Simulation summary

We ran PBEsol on rescaled r²SCAN geometries (VASP) on Tl on Al's site at the intrinsic stacking fault on (111) in AlSb (F-43m) (charge 0, relative to its site in the bulk) (remark: not checked against measurements) and found that its site energy (0.5 Å from the fault's middle towards the cation face, in hexagonal stacking) is -0.010 eV and its site energy (3.1 Å from the fault's middle towards the anion face, in hexagonal stacking) is -0.015 eV. We ran CCSD(T)//ωB97X-D3(BJ) on the electron-induced heterolytic cleavage SiH<sub>3</sub>O → Si(O)H<sub>2</sub>⁺ + H⁻ in the gas phase (parent molecule: siloxy radical) (remark: not checked against measurements) and found that its thermochemical threshold energy at 0 K is 11.07 eV. When the ligand transfer F* + SiCl4 → Cl* + SiFCl3, which hands Cl to a top Hf atom (originally bonded to 5 F and 1 O) on amorphous HfO<sub>2</sub> (6.7 F nm⁻²) (1.19 nm² slab cell) is calculated with HSE06-D3(BJ)//r²SCAN+rVV10 (remark: not checked against measurements; one patch of a glass that a learned potential made; the surface is metastable, as it has a lower form), the adsorption energy before reaction (negative if bound) is -0.75 eV, the reaction energy (from the separated reactants to the separated products) is -0.30 eV, the reaction energy (from the separated reactants to the adsorbed products, before desorption) is -0.67 eV and the desorption energy of the gaseous product is 0.37 eV. We ran DFT (r2SCAN) on an O atom (bonded to 3 In at 2.06 to 2.15 Å) in low-density a-InGaZnO<sub>4</sub> model with ρ = 4.75 g·cm⁻³ (defect-free, melt-quenched sample 3) (remark: such values missed their lab check; a learned potential made the glass) and found that its quadrupole coupling C_Q of ¹⁷O is 4.13 MHz and its field-gradient asymmetry η is 0.42. We ran CCSD(T)//ωB97X-D3(BJ) on the gas-phase dissociative ionization e⁻ + Si(OH)2(OEt) → Si(OH)2⁺ + OEt + 2 e⁻ (remark: not checked against measurements; a structure keeps a stray imaginary mode) and found that its thermochemical threshold energy at 0 K is 12.00 eV. We ran r²SCAN+rVV10 on ZnMe2 adsorbed on fluorinated α-Al2O3(0001), with 15.3 bridging F per nm² (coverage 0.73 per nm², intact) and found that its net Bader charge on the adsorbate is 0.03 e and its vacuum level shift on adsorption is 0.00 eV. We ran B2GP-PLYP-D3(BJ)//ωB97X-D3(BJ) on the gas-phase ion-pair formation e⁻ + AlMe2(OAc) → AlMe(OAc)⁺ + CH3⁻ + e⁻ (remark: not checked against measurements) and found that its thermochemical threshold energy at 0 K is 9.61 eV. When an O atom (bonded to 1 In and 2 Ga; 3.87 Å from the defect) at interstitial H (charge +1; as a hydroxyl; nearest metals Zn at 2.4 Å, In at 2.6 Å, In at 2.6 Å, Ga at 2.9 Å and Ga at 3.0 Å) in amorphous In-Ga-Zn oxide (In:Ga:Zn = 1:2:1) is calculated with DFT (r2SCAN) (remark: not checked against measurements; a learned potential made the glass; without the cell's charged background, about 0.2 eV higher per unit of positive charge; with the core hole its sign may differ), the initial-state O 1s binding-energy shift (relative to its element's mean in the defect-free film) is 0.22 eV and the initial-state O 1s binding-energy shift (relative to the same atom without the defect) is 0.25 eV. We ran hybrid DFT (HSE06) on the C<sub>Si</sub>-P<sub>Si</sub> associate in β-Si<sub>3</sub>N<sub>4</sub> (charge 0, spin 1/2, about C1 symmetry, nucleus: N with 1 P at 1.54 Å and 1 Si at 1.66 Å, 2.51 Å from the atom with the most spin) and found that its net p spin on the atom (in its PAW sphere) is 0.012 electrons. We ran r²SCAN+rVV10//rev-vdW-DF2 on the dissociation of adsorbed CH<sub>3</sub>CH<sub>2</sub>OH into adsorbed CH<sub>3</sub>CHOH and H on F-precovered Ir(111) (11.6 F atoms per nm²) (slab cell with a surface area of 1.03 nm²) (remark: the same calculation in rev-vdW-DF2 missed its lab check on clean surfaces' barriers) and found that its activation barrier from the adsorbed reactant is 0.71 eV, its reverse activation barrier from the separately adsorbed products is 0.84 eV and its energy of the transition state less that on the clean surface, both relative to the gas is -1.53 eV. We ran HSE06 + transition-state theory with a kT/h prefactor on O-vacancy defect near the interface of an amorphous SiO<sub>2</sub> film on amorphous InGaZnO<sub>4</sub> (5.9 Å into the amorphous SiO2 from interface 2, total charge 0, reaction: Si-Si + HF → Si-F + H-Si) (remark: one path at one site in one model; not checked against measurements) and found that its log10 of the zero-point-corrected reverse rate per second (at 125 °C) is -11.2 and its log10 of the zero-point-corrected reverse rate per second (at 400 °C) is -1.1. We ran hybrid DFT (HSE06) on the N-for-O substitution in amorphous In-Zn oxide with 5 In to every 1 Zn (in place of an O atom that had three In nearest neighbors at 2.09, 2.14 and 2.19 Å) (remark: a learned potential made the glass; not checked against measurements, and a related check on crystals missed; one site in one model) and found that its transition level above valence band (+1/-1) is 2.02 eV. We ran CCSD(T)//ωB97X-D3(BJ) on gaseous InHEt (name: ethylhydridoindium) (remark: not checked against measurements) and found that its vertical ionization energy is 7.00 eV, its adiabatic ionization energy is 6.14 eV, its vertical electron affinity is 0.92 eV, its adiabatic electron affinity is 1.35 eV and its anion vertical detachment energy is 1.60 eV. When interstitial Cr in wurtzite InN (P63mc) is calculated with hybrid DFT (HSE06) (remark: this charge state isn't settled), the distance from the Cr atom to its nearest neighbour, N (charge +3) is 1.95 Å. We ran DFT (r2SCAN) on an In atom (bonded to 6 O; to 5 O without the defect; 2.49 Å from the defect) at interstitial H (charge -1; as a hydroxyl; nearest metals In at 2.2 Å, In at 2.4 Å, In at 2.5 Å, In at 3.0 Å and In at 3.4 Å) in amorphous In<sub>2</sub>O<sub>3</sub> (remark: such values missed their lab check, which had only other elements; a learned potential made the glass; it may ionize in a larger cell; metals trap two of the electrons, and in HSE06 such forms are almost never as stable as charge +1) and found that its quadrupole coupling C_Q of ¹¹⁵In is 250 MHz and its field-gradient asymmetry η is 0.18. We ran PBEsol (partly with r²SCAN force constants) + T-matrix and Boltzmann transport on the In<sub>Ge</sub> defect in zinc-blende Ge<sub>0.5</sub>Si<sub>0.5</sub> (#216) (ordered approximant, net defect charge -1 e, e-ph scattering omitted) (remark: the same calculation in r2SCAN missed its lab check on dopants that give free carriers; the real, disordered material conducts heat much less well) and found that its lattice thermal conductivity at 300 K (1e17 defects/cm³) is 108 W/(m K), its lattice thermal conductivity at 300 K (1e18 defects/cm³) is 106 W/(m K), its lattice thermal conductivity at 300 K (1e19 defects/cm³) is 90.8 W/(m K), its lattice thermal conductivity at 300 K (1e20 defects/cm³) is 55.6 W/(m K) and its lattice thermal conductivity at 300 K (1e21 defects/cm³) is 25.0 W/(m K). We ran r²SCAN ΔSCF on HSE06 geometries on a Ga atom (bonded to 3 N at 1.88 Å; 2.0 Å from the defect's centre; 3.5 Å into the GaN from the interface at the N face (000-1) of GaN) at interstitial H (charge +1; 5.4 Å into the GaN from the interface at the N face (000-1) of GaN) in a stack of pseudomorphic Al<sub>0.25</sub>Ga<sub>0.75</sub>N/GaN(0001) (remark: atoms' shifts narrowly missed their lab check; one small model of the interface; the alloy is an ordered stand-in) and found that its core-level Ga 2p binding-energy shift (relative to the same atom without the defect) is 1.10 eV. We ran PBEsol ΔSCF on r²SCAN+rVV10 geometries on a C atom (bonded to 3 H and N; one of 6 alike) of intact adsorbed ZrCp(NMe2)3 on clean TiN(100) surface (coverage 0.86 × 10¹⁴ cm⁻²) (remark: its lab check passed, but had no case like this) and found that its core-level C 1s binding energy (from the Fermi level, calibrated to one measured line) is 286.10 eV. When wurtzite ZnO doped with Ga (4.17% of cation sites), charge-compensated by cation vacancies (2.08% of cation sites) (fully relaxed, single Zn<sub>45</sub>Ga<sub>2</sub>O<sub>48</sub> SQS) is calculated with hybrid DFT (HSE06) (remark: not checked against measurements), the lattice constant a is 3.251 Å and the lattice constant c is 5.215 Å. We ran ωB97M-V//ωB97X-D3(BJ) on the gas-phase dissociation MgH(NEtMe) → MgH + NEtMe (remark: not checked against measurements) and found that its bond dissociation energy at 0 K is 3.01 eV. When a Zn atom (with a share of the trapped electrons; neighbours O at 2.04, 2.07 and 2.11 Å; nearest metal Zn at 2.67 Å; 1.57 Å from the defect) at an O vacancy holding one H (charge -1; as H on metal; the missing O was bonded to 1 Ga and 2 Zn; nearest metals Zn at 1.6 Å, Zn at 1.7 Å, Zn at 2.1 Å, Zn at 2.2 Å and Zn at 3.3 Å) in a-InGaZnO (In:Ga:Zn = 1:1:4) is calculated with DFT (r2SCAN) (remark: a learned potential made the glass; it may ionize in a larger cell; metals trap two of the electrons, and in HSE06 such forms are almost never as stable as charge +1; includes a lasting rearrangement of the glass), the gain of s electrons in the atom's sphere (relative to the same atom without the defect) is 0.07. We ran DFT-PBEsol on the W<sub>i</sub> defect in CoSi<sub>2</sub> (#225) (remark: not checked against measurements) and found that its formation energy relative to that of W's most stable site (extreme Co-rich limit, where a native defect costs no energy) is 0.00 eV, its formation energy relative to that of W's most stable site (extreme Si-rich limit, where a native defect costs no energy) is 0.00 eV and its formation energy relative to that of W's most stable site (chemical potentials midway between their two extremes) is 0.00 eV. When the aqueous half-reaction [SeO3(OH)]⁻ + 2 H⁺ + 2 e⁻ ⇌ [SeO2(OH)]⁻ + H2O is calculated with ωB97M-V/SMD//B3LYP-D4 with 12 explicit outer waters plus a DLPNO-CCSD(T) correction found without them (remark: the method's mean absolute error on like measurements is 0.09 V), the standard reduction potential vs SHE is 0.98 V. We ran r²SCAN molecular dynamics on the recoil ejection of Cl from the surface of Cl/Si(111) with one Cl atop every surface Si atom (kick 25° from the outward normal at a random open azimuth to the Cl atom, which has 1 Cl-Si bond to the surface and is outermost, 1.15 nm² cell at 0 K) (remark: this method missed its lab check on differences between elements' cohesive energies) and found that its threshold recoil energy is 5.23 eV and its ratio of the threshold recoil energy to the frozen-atom removal energy is 1.30. When an O atom (bonded to 1 In, 1 Ga and 1 Zn; 3.52 Å from the defect) at interstitial H (charge -1; as a hydroxyl; nearest metals Ga at 2.5 Å, Zn at 2.7 Å, In at 2.7 Å, Zn at 3.1 Å and In at 3.2 Å) in a-InGaZnO (In:Ga:Zn = 4:1:1) is calculated with LAK on r²SCAN geometries (remark: such values missed their lab check; a learned potential made the glass; it may ionize in a larger cell; metals trap two of the electrons, and in HSE06 such forms are almost never as stable as charge +1), the quadrupole coupling C_Q of ¹⁷O is 3.76 MHz. When a slab model of the tetragonal Hf<sub>0.5</sub>Zr<sub>0.5</sub>O<sub>2</sub> (100) surface (P42/nmc, free-standing, 8 cation layers) (1 H<sub>2</sub>O adsorbed on each side of the slab per 37 Å² cell, Hf and Zr on alternating planes, indexed to a 3.6 × 3.6 × 5.2 Å bulk cell) is calculated with PBEsol on r²SCAN+rVV10 geometries (remark: not checked against measurements; it may have no barrier to the lower form; only metastable), the energy relative to the bulk monoclinic (P21/c) phase and free H2O at 0 K is 291.2 meV per cation. When W on Ta's site in amorphous Ta75Si25 (mean over sites) is calculated with PBEsol on r²SCAN geometries (remark: not checked against measurements; a learned potential made the glass; sites were chosen for an easy hop of the host's atom), the binding energy to a neighbouring Ta vacancy (positive if they attract) is -0.12 eV, the barrier to hop into a neighbouring Ta vacancy is 0.84 eV and the activation energy of the vacancy hop relative to Ta's own (barrier difference less binding) is 0.56 eV. When the reaction [C2H3O2]* + Ru(chd)(CO)3 → [C2H3O2]Ru(chd)(CO)2* + CO (Ru(chd)(CO)3 = tricarbonyl(1,3-cyclohexadiene)ruthenium) at a full inhibitor layer of acetic acid (bound by AcOH → C2H3O2* + ½ H2; 7.6 per nm²) on bare Ru(0001) (1.57 nm² cell) is calculated with r²SCAN+rVV10 (remark: an unconfirmed saddle), the reacting Ru-O distance at the transition state is 2.82 Å and the reacting Ru-C distance at the transition state is 2.82 Å. We ran r²SCAN+rVV10//rev-vdW-DF2 on NiSi (102) (#62) (outer planes as cut: Ni/Si/Ni/Ni at depths of 0.0/0.1/0.6/1.3 Å, axes: 5.2 × 3.4 × 5.6 Å) (remark: not checked against measurements) and found that its work function is 4.5 eV. Experiment gives NiSi (Pnma) a work function of 4.7 eV. We ran PBE0-D3(BJ)//ωB97X-D3(BJ) on dissociative electron ionisation of an isolated CF<sub>2</sub>Cl<sub>2</sub> molecule into CF<sub>2</sub>Cl⁺, atomic chlorine and 2 outgoing electrons and found that its thermochemical threshold energy at 0 K is 11.91 eV. We ran ωB97X-D3(BJ) on gaseous TiF3Cl (name: chlorotrifluorotitanium) and found that its zero-point energy is 0.237 eV, its lowest harmonic wavenumber is 159 cm-1 and its highest harmonic wavenumber is 809 cm-1. When a free-standing rock-salt (Fm-3m) MgO(100) slab with 8 cation layers ((2×2) cell, 4 HF(ads)/35 Å² on each side) is calculated with r²SCAN+rVV10 (remark: not checked against measurements; it may have no barrier to the lower form; sensitive to the arrangement of H; only metastable), the change from the bulk in the spacing between cation layers 7 and 8 (counted from the face with the higher vacuum level) is 17.8 %.